Computed values

## tetragonal K$_2$Rb$_2$OI$_2$ in I4/mmm, Ba at the Rb position (BaRb)
DD-RSH-CAM results
remark: further charges may be stable
transition level ε(0/1+) measured from the VBM: 3.95 eV
transition level ε(0/1+) measured down from the CBM: 0.47 eV

## monoclinic HfO$_2$ in P2$_1$/c, F-Lu pair (FO–LuHf)
r2SCAN results
pairing energy for F$_{O}$ (q = +1) + Lu$_{Hf}$ (q = -1) -> (F$_{O}$–Lu$_{Hf}$) (q = 0) (positive if bound): 0.49 eV

## SrCa3Ge2 in Pmc21, interstitial Ca, in the growth that favours it most
r2SCAN with HSE06 band edges results
remark: further charges may be stable
defect formation energy E^f for a mid-gap Fermi level: 2.01 eV

## BeGeAs2 in I-42d, As vacancy
r2SCAN with HSE06 band edges results
emission FWHM at 300 K for electron capture in charge state 0: 0.26 eV